DFT results

1. CuCl₂, free-standing 2D crystal, -2.4% uniaxial strain in its plane, at right angles to a shortest lattice vector: HSE03 (remark: doubtful: this k-mesh is coarse for a metal) valence band maximum below the vacuum level 7.80 eV
2. PtSeTe, free-standing 2D crystal: HSE06 (remark: doubtful: this k-mesh is coarse for a metal) valence band maximum below the vacuum level 5.68 eV
3. ordered SnSe₀.₅Te₀.₅, free-standing 2D crystal, +2.4% biaxial strain in its plane: r2SCAN valence band maximum below the vacuum level 4.52 eV
4. WCrO₆, free-standing 2D crystal: LDA+U (remark: doubtful) valence band maximum below the vacuum level 9.16 eV
5. CdBr₂, free-standing 2D crystal, -1% uniaxial strain in its plane, at right angles to a shortest lattice vector: LDA valence band maximum below the vacuum level 7.38 eV
6. Sn₂GeSe₆, free-standing 2D crystal, -0.5% biaxial strain in its plane: PBEsol valence band maximum below the vacuum level 5.73 eV
7. ScGeBiTe₄, free-standing 2D crystal, +1% biaxial strain in its plane: LDA (remark: doubtful) valence band maximum below the vacuum level 5.99 eV
8. GeBiSbTe4, sheet: rev-vdW-DF2 valence band maximum below the vacuum level 5.21 eV